DFT results

Calculations on InWO4 [Cmmm] with r2SCAN+U yield a W–O nearest-neighbor distance of 1.90 Å and an In–O nearest-neighbor distance of 2.15 Å. Calculations on tetragonal MnSiO3 garnet with r2SCAN+U yield a Si–O nearest-neighbor distance of 1.62 Å and a Mn–O nearest-neighbor distance of 2.13 Å. With DFT-r2SCAN, we obtain for Mg8Al [I4/mmm] a smallest magnesium–magnesium separation d_min of 3.05 Å and a Mg–Al nearest-neighbor distance of 3.09 Å. Calculations on Rb4AuOBr [I4mm] with r2SCAN+rVV10 yield a Rb–O nearest-neighbor distance of 2.66 Å, a Rb–Au nearest-neighbor distance of 3.47 Å and a Rb–Br nearest-neighbor distance of 3.47 Å. Calculations on ReGe2 [C2/m] with DFT-r2SCAN yield a smallest germanium–germanium separation d_min of 2.48 Å and a Re–Ge nearest-neighbor distance of 2.56 Å. With DFT-r2SCAN, we obtain for Ti3RhPdIn3 [P-6] a Ti–Rh nearest-neighbor distance of 2.61 Å, a Ti–Pd nearest-neighbor distance of 2.77 Å and a Pd–In nearest-neighbor distance of 2.81 Å. Calculations on Ba2PtAg [Amm2] with DFT-r2SCAN yield a Pt–Ag nearest-neighbor distance of 2.92 Å and a Ba–Ag nearest-neighbor distance of 3.33 Å. Calculations on Zr2MnGe2 [P4/mbm] with DFT-r2SCAN yield a smallest germanium–germanium separation d_min of 2.53 Å, a Mn–Ge nearest-neighbor distance of 2.64 Å and a Zr–Ge nearest-neighbor distance of 2.71 Å. Calculations on Ni5RhPt4 [P4/mmm] with DFT-r2SCAN yield a Ni–Rh nearest-neighbor distance of 2.58 Å and a Ni–Pt nearest-neighbor distance of 2.61 Å. With r2SCAN+rVV10, we obtain for K9O2Br3F [P-3m1] a K–O nearest-neighbor distance of 2.52 Å, a K–F nearest-neighbor distance of 2.69 Å and a K–Br nearest-neighbor distance of 3.67 Å. With r2SCAN+rVV10, we obtain for RbLiAl2Cl8 [R-3] an Al–Cl nearest-neighbor distance of 2.14 Å, a Li–Cl nearest-neighbor distance of 2.59 Å and a Rb–Cl nearest-neighbor distance of 3.59 Å. With DFT-r2SCAN, we obtain for Pr3Ni4Ge4 [Immm] a Ni–Ge nearest-neighbor distance of 2.38 Å, a smallest nickel–nickel separation d_min of 2.38 Å, a Pr–Ge nearest-neighbor distance of 3.16 Å and a Pr–Ni nearest-neighbor distance of 3.16 Å.